Task: estimate the DD-PBE0 result for N on O's site in amorphous Ga-Zn oxide (Ga:Zn = 2:1) (at an O site originally bonded to Ga at 1.84 Å, Ga at 1.88 Å, Zn at 1.96 Å, Fermi level at the conduction band minimum, against ½N2 and ½O2) (remark: a learned potential made the glass; not checked against measurements, and a related check on crystals missed; a single hole may be bound too weakly; one site in one model).
Answer: formation energy (charge 0) 4.83 eV

Q: What does DFT (r2SCAN) give for SiO2 (P3121) (α-quartz structure, in tension along [10-11], other stresses relaxed) (remark: the indices depend on the axes' setting, which may be turned 180° about c from the usual one)?
A: The transverse strain (along [-12-10], at 1% tensile strain) is -0.3 %, the transverse strain (along [-12-10], at 2.5% tensile strain) is -0.6 %, the transverse strain (along [-12-10], at 5% tensile strain) is -1.0 %, the transverse strain (along [-12-10], at 7.5% tensile strain) is -1.3 %, the transverse strain (along [-12-10], at 8.8% tensile strain) is -1.6 % and the transverse strain (along [-12-10], at 10% tensile strain) is -2.0 %.

Q: What does a collision-limit estimate on r²SCAN-D4//PBE0-D3(BJ) give for the gas-phase reaction GaCl2(OSiH3) → GaCl(OSiH3) + Cl (remark: not checked against measurements)?
A: The log10 of an upper bound on the high-pressure rate constant in s⁻¹ (200 °C) is -27.4, the log10 of an upper bound on the high-pressure rate constant in s⁻¹ (300 °C) is -19.7 and the log10 of an upper bound on the high-pressure rate constant in s⁻¹ (400 °C) is -14.3.

Q: What does HSE06 on r²SCAN geometries give for an O atom (bonded to 3 In and 1 Zn; 3.51 Å from the defect) at interstitial H (charge -1; as a hydroxyl; nearest metals Zn at 2.4 Å, Zn at 2.5 Å, In at 2.5 Å, In at 2.9 Å and In at 3.3 Å) in amorphous indium gallium zinc oxide with an atomic ratio of In:Ga:Zn = 5:1:3 (remark: such values missed their lab check; a learned potential made the glass; it may ionize in a larger cell; metals trap two of the electrons, and in HSE06 such forms are almost never as stable as charge +1; includes a lasting rearrangement of the glass)?
A: The quadrupole coupling C_Q of ¹⁷O is 1.75 MHz.

Task: estimate the DD-PBE0 on HSE06 geometries result for a fluorine–fluorine defect pair (Fᵢ–F_{C}) in 4H-SiC (P6₃mc, hexagonal) (4H, defect at C(k), charge state +1 with S = 1/2, symmetry close to C1) (remark: probably depends on the cell's size).
Answer: net spin on all the C atoms 0.21 electrons, net spin on all the F atoms 0.06 electrons and net spin on all the Si atoms 0.73 electrons

Q: What does DFT (r2SCAN) give for the Σ51 (551)[1-10] symmetric tilt grain boundary in bcc W (remark: not checked against measurements)?
A: The work of cleaving the perfect crystal on the boundary's planes is 7.45 J/m².

Task: estimate the HSE06 on r²SCAN geometries result for an O atom (bonded to 1 In, 1 Ga and 2 Zn; 2.68 Å from the defect) at interstitial H (charge -1; as H on metal; nearest metals Zn at 1.7 Å, In at 1.8 Å, Ga at 2.9 Å, Zn at 3.0 Å and In at 3.2 Å) in amorphous InGaZnO4 (remark: such values missed their lab check; a learned potential made the glass; usually not the lowest form at this charge; includes a lasting rearrangement of the glass).
Answer: quadrupole coupling C_Q of ¹⁷O 1.59 MHz

Q: What does PBEsol on HSE06 geometries give for a tin–indium defect pair (Sn_{Si}–In_{Si}) in diamond cubic Si (Fd-3m, cubic) (charge 0, spin 1/2, about C3v symmetry, nucleus: Si with 4 Si at 2.35 to 2.36 Å, 5.86 Å from the atom with the most spin, mean of 3 alike)?
A: The net spin on the atom (in its Voronoi cell) is 0.014 electrons.

Task: estimate the PBEsol ΔSCF on HSE06 geometries result for an Al atom (bonded to 4 O at 1.76 to 1.80 Å; 4.5 Å into the amorphous Al2O3 from the interface at the Si face (0001) of 4H-SiC) in a stack of Al2O3 on 4H-SiC(0001) (remark: atoms' shifts narrowly missed their lab check; one small model of the interface; the frozen core made Al's shifts 12% off in test molecules).
Answer: core-level Al 2p binding-energy shift (relative to the mean line inside the amorphous Al2O3) -0.06 eV, initial-state part of the Al 2p shift (relative to the mean line inside the amorphous Al2O3) -0.03 eV and final-state (screening) part of the Al 2p shift (relative to the mean line inside the amorphous Al2O3) -0.03 eV

Q: What does DFT (r2SCAN) give for a near-interface H_i at the Al₀.₂₅Ga₀.₇₅N(0001)/Al₂O₃ interface (Ga-face (0001) Al₀.₂₅Ga₀.₇₅N/amorphous Al₂O₃ interface 1, 5.0 Å on the a-Al₂O₃ side, bonded to 1 O in charge state +1, to 2 Al in charge state -1) (remark: one site in one model; its depth differs with its charge; the same calculation in HSE06 missed its lab check)?
A: The transition level above valence band of Al0.25Ga0.75N (+1/-1) is 2.50 eV.

Q: What does DFT (r2SCAN) give for Sn at the Σ7 (321)[-111] symmetric tilt grain boundary in bcc Mo (solute at the Mo site with the most free volume, 1 atom per 0.93 nm²) (remark: this method missed its lab check)?
A: The segregation energy from a substitutional site in bulk Mo (negative if bound) is -0.88 eV.

Q: What does r²SCAN on r²SCAN+rVV10 geometries give for a surface O atom (bonded to 3 Al, and to Hf of the adsorbate; 1.8 Å below the adsorbate-free surface's top heavy atom) beside intact adsorbed HfCl4 on amorphous Al2O3 with 7.2 OH per nm² (coverage 0.90 per nm²) (remark: one small patch, and a learned potential made the glass; the surface is metastable, as it has a lower form; a bond of the surface opens)?
A: The Bader charge of O (ground state) is -1.60 e and the Bader charge of O (with the core hole, counting its charge) is -0.94 e.

Q: What does r²SCAN + transition-state theory with r²SCAN vibrations give for the Si vacancy at the Ca-terminated CaSi(010) surface (CrB structure) (without reconstruction, thermodynamically most stable termination) (remark: this method missed its lab check on pure metals' adatoms; uses lower magnetic states in which it wasn't relaxed)?
A: The log10 of the defect's own diffusion coefficient in cm²/s at 300 °C (across [001]) is -28.5, the log10 of the surface mass-transport diffusivity δD in cm³/s at 100 °C (across [001], stoichiometric crystal) is -65.2, the log10 of the surface mass-transport diffusivity δD in cm³/s at 300 °C (across [001], stoichiometric crystal) is -45.1 and the log10 of the surface mass-transport diffusivity δD in cm³/s at 400 °C (across [001], stoichiometric crystal) is -39.5.

Q: What does RPBE//rev-vdW-DF2 give for the reaction Al(EtCp)(CH3)2* → Al(CH3)2* + (EtCp)* on Al/Co-terminated CoAl(110) (remark: this method puts whole depositions too far uphill)?
A: The reaction energy (each species adsorbed separately) is -0.51 eV.

Task: estimate the scalar-relativistic Hartree-Fock result for the nitrogen–osmium neutral-atom pair in isolation (collision: head-on, energy: CM frame, electronic state: lowest found) (remark: not checked against measurements).
Answer: distance of closest approach (at 300 eV) 0.665 Å, distance of closest approach (at 1000 eV) 0.4642 Å and distance of closest approach (at 3000 eV) 0.313 Å

Q: What does r²SCAN on HSE06 geometries give for carbon at the oxygen position (C_{O}) in magnesium oxide MgO (Fm-3m, cubic) (charge +2, spin 1, about C2v symmetry, nucleus: C with 1 O at 1.39 Å and 4 Mg at 2.10 to 2.30 Å, part of the defect and with the most spin) (remark: this charge is never the stable one; in a test radical the isotropic part was over 25% off the all-electron value)?
A: The isotropic ¹³C hyperfine coupling a is 105 MHz and the axial ¹³C hyperfine coupling b (A∥ = a + 2b) is -37.9 MHz.

Task: estimate the PBEsol on HSE06 geometries result for Mg on In's site in bixbyite In2O3 (Ia-3) (charge +1, spin 1, on the In site with 6 O at a mean 2.19 Å, about C1 symmetry) (remark: a lower, rearranged state exists).
Answer: net spin on all the In atoms -0.02 electrons, net spin on all the Mg atoms -0.01 electrons and net spin on all the O atoms 2.03 electrons

Q: What does ωB97M-V/C-PCM//B3LYP-D4 give for the aqueous cleavage of the Sb-O bond of Sb(OH)2-OSb(OH)2 (a cluster model of the native oxide of a III-V compound of Sb) by water (3 further explicit waters, in pure water, associative path) (remark: this method missed its lab check)?
A: The Gibbs energy barrier at 25 °C (largest rise from the reactants or any minimum reached first) is 73.0 kJ/mol and the log10 of the Eyring rate per bond in s⁻¹ (25 °C, in pure water) is 0.0.

Q: What does HSE06 on r²SCAN geometries give for an O atom (bonded to 4 In; 3.42 Å from the defect) at an O vacancy (charge +2; the missing O was bonded to 4 In; nearest metals In at 2.3 Å, In at 2.4 Å, In at 2.5 Å, In at 2.6 Å and In at 3.6 Å) in amorphous In-Ga-Zn oxide (In:Ga:Zn = 3:1:1) (remark: such values missed their lab check; a learned potential made the glass)?
A: The quadrupole coupling C_Q of ¹⁷O is 3.00 MHz.

Q: What does PBE0-D3(BJ) give for gaseous [GeI2]2?
A: The dipole moment is 1.59 D, the HOMO energy is -7.06 eV, the calculated HOMO-LUMO gap is 4.43 eV, the zero-point energy is 8.4 kJ/mol, the standard entropy at 298 K is 487 J/(mol K) and the harmonic wavenumber of the strongest infrared band is 224 cm-1.

Q: What does hybrid DFT (HSE06) give for a Ga dangling bond (backed by three As) with added Cl near the interface of Al2O3 on In0.5Ga0.5As(110) (In₀.₅Ga₀.₅As side of interface 2, the lower (110) face of In₀.₅Ga₀.₅As against Al₂O₃, 0.8 Å in) (remark: one site in one model; the passivant also bonds to other atoms)?
A: The net spin moment (charge state 0) is 0.00 μB, the length of the Cl atom's shortest bond, to Ga (charge state 0) is 2.455 Å and the intrinsic atomic orbital (IAO) charge of the Cl atom (charge state 0) is -0.27 e.

Task: estimate the optB88-vdW//r²SCAN+rVV10 result for the reaction O-H* + Hf(NMe2)4 → O-Hf(NMe2)3* + HNMe2 (Hf(NMe2)4 = tetrakis(dimethylamido)hafnium) at a full inhibitor layer of trimethoxy(propyl)silane (bound by Si(nPr)(OMe)3 + H* → SiC5H13O2* + CH4O; 2.5 per nm²) on amorphous HfO₂ surface bearing 6.7 OH groups per nm² (slab cell with a surface area of 1.19 nm²) (remark: not checked against measurements; an unconfirmed saddle; one patch of a glass that a learned potential made).
Answer: transition-state energy (relative to the separated reactants) 1.68 eV, activation barrier (from the adsorbed state) 2.59 eV and shift of the transition-state energy by the inhibitor (inhibited less uninhibited surface, each at its best site) 3.69 eV

Task: estimate the transition-state theory on RPBE result for a single Mo adatom on Co(0001) with Sb in a quarter of its top layer (remark: not checked against measurements; the adatom is metastable, as it's lower once it enters or rearranges the surface; the added element's arrangement is assumed; the prefactor is assumed, and may be tenfold off).
Answer: rate per path of exchange with a surface atom (25 °C) 12000 s⁻¹, rate per path of exchange with a surface atom (100 °C) 550000 s⁻¹, rate per path of exchange with a surface atom (250 °C) 4.1e+07 s⁻¹ and rate per path of exchange with a surface atom (400 °C) 4.5e+08 s⁻¹

Q: What does r²SCAN+rVV10 give for a free-standing (-101) slab of monoclinic (P21/c) ZrO₂ with 8 cation layers (top and bottom surfaces each with 1 × (3 O exchanged for 2 N) per 35 Å² cell) (remark: not checked against measurements)?
A: The effective coordination number in cation layer 1 (counted from the surface, mean of both faces) is 4.9, the effective coordination number in cation layer 2 (counted from the surface, mean of both faces) is 6.3, the effective coordination number in cation layer 3 (counted from the surface, mean of both faces) is 6.8 and the effective coordination number in cation layer 4 (counted from the surface, mean of both faces) is 6.8.